Calculated properties

DFT-PBEsol run on Pb2CdMgP4 in #82 finished: c44 = 32.17 GPa, Poisson's ratio (Voigt–Reuss–Hill average) = 0.315, longitudinal acoustic velocity (polycrystalline average) = 4.015 km s⁻¹, transverse elastic wave velocity in the polycrystal = 2.088 km s⁻¹, θD from the mean sound velocity = 233.8 K
MACE-MPA-0 (machine-learned potential) run on Al2LaMg in #123 finished: c44 = 47.06 GPa, Poisson's ratio (Voigt–Reuss–Hill average) = 0.193, longitudinal acoustic velocity (polycrystalline average) = 5.382 km s⁻¹, transverse elastic wave velocity in the polycrystal = 3.321 km s⁻¹, θD from the mean sound velocity = 380.5 K
GFN1-xTB (tight binding) run on Ga4InAs5 in #82 finished: c44 = 34.01 GPa, Poisson's ratio (Voigt–Reuss–Hill average) = 0.304, empirical Vickers hardness estimate = 4.072 GPa, longitudinal acoustic velocity (polycrystalline average) = 4.263 km s⁻¹, transverse elastic wave velocity in the polycrystal = 2.261 km s⁻¹, θD from the mean sound velocity = 260.1 K
MACE-MPA-0 (machine-learned potential) run on AlCaBa2 in #123 finished: c44 = 13.93 GPa, Poisson's ratio (Voigt–Reuss–Hill average) = 0.242, longitudinal acoustic velocity (polycrystalline average) = 3.062 km s⁻¹, transverse elastic wave velocity in the polycrystal = 1.785 km s⁻¹, θD from the mean sound velocity = 167.6 K